Compound; System; Functional; Remark; Result
reaction Ir(Me-amd)(CO)2(g) + 1/2 O3(g) → Ir(s) + CH3NC(CH3)NCH2(g) + 2 CO(g) + 1/2 O2(g) + 1/2 H2O(g); Me-amd: N,N'-dimethylacetamidinate; ωB97M-V with measured sublimation enthalpies; this method missed its lab check; ΔrH(298 K) -0.49 eV
amorphous mixed oxide of indium, gallium and zinc in the atomic proportions 4:2:3; "O atom (bonded to 2 In and 2 Zn; 3.19 Å from the defect) at an O vacancy (charge +2; the missing O was bonded to 2 In and 1 Ga; nearest metals In at 2.3 Å, In at 2.3 Å, Ga at 2.4 Å, Zn at 2.6 Å and Zn at 3.4 Å)"; DFT (r2SCAN); "such values missed their lab check; a learned potential made the glass"; "¹⁷O quadrupole coupling C_Q (eQV_zz/h) -2.05 MHz; quadrupolar asymmetry 0.77"
CH2CCHC(CH2)O on Mo(111); -; rev-vdW-DF2; -; "smallest bond length between C of the adsorbate and Mo of the surface 2.21 angstrom; smallest bond length between O of the adsorbate and Mo of the surface 2.12 angstrom; longest C–C bond in the adsorbed species 1.46 angstrom; length of the C–O bond in the adsorbed state 1.36 angstrom"
the gas-phase reaction AlMe2(vinyl) → AlHMe2 + C2H2; -; PBE0-D3(BJ); not checked against measurements; "reaction enthalpy at 298 K 203.5 kJ mol⁻¹; reaction entropy at 298 K and 1 bar 134 J/(mol K)"
clean W(110) surface; bis(tert-butylimido)bis(dimethylamido)molybdenum adsorbed, 1.48 nm² supercell; transition-state theory on rev-vdW-DF2//r2SCAN+rVV10; this method missed its lab check on desorption; "Arrhenius desorption activation energy of the intact molecule at 250 °C 4.85 eV; log10 of the rate constant for non-dissociative desorption in s⁻¹ at 150 °C -33.3; log10 of the rate constant for non-dissociative desorption in s⁻¹ at 250 °C -22.2; log10 of the rate constant for non-dissociative desorption in s⁻¹ at 350 °C -14.7; log10 of the rate constant for non-dissociative desorption in s⁻¹ at 450 °C -9.4"
(111)-oriented CaF2 surface; ligand transfer F* + Al(CH3)3 → CH3* + AlF(CH3)2, which hands CH3 to a top Ca atom (originally bonded to 7 F), 1.52 nm² surface cell; ωB97M-V//r2SCAN+rVV10; "r2SCAN+rVV10 missed its lab check on barriers; no saddle was found; the barrier may be largely the molecule's release from another site; the ligand ends on another atom"; ΔE‡ relative to the adsorbed state 2.55 eV
Ir atom occupying an Ni site in amorphous Ni50Ta50; mean of the per-site values; DFT (r2SCAN); "this method missed its lab check; a learned potential made the glass; only 2 sites gave a value; sites were chosen for an easy hop of the host's atom"; difference in vacancy-mediated diffusion activation energy from Ni self-diffusion, taken as barrier difference less vacancy binding energy -0.03 eV
dissociation of adsorbed CO2 into adsorbed CO and O on Co(0001); -; rev-vdW-DF2; not checked against measurements; reaction energy with each species adsorbed separately -1.20 eV